First-principles data

With SevenNet-l3i5 (machine-learned potential), we obtain for Sr3PbZr4Se12 [Pm] (remark: doubtful: the cell and its end members may not have kept one structure) an alloy formation enthalpy from the Pnma parent compounds SrZrSe3 and PbZrSe3 of 7.845 meV per atom.
With sX-LDA, we obtain for SrPb3Zr4Se12 [Pm] (remark: doubtful: it includes the strain energy of another functional's geometry) an alloy formation enthalpy from the Pnma parent compounds SrZrSe3 and PbZrSe3 of 9.087 meV per atom.